Computed values

* YWB4 (Pbam): r2SCAN+rVV10 V/N 10.6 A^3/atom
* Zr₂TaC₃ (C2/m): r²SCAN V/N 12.3 A^3/atom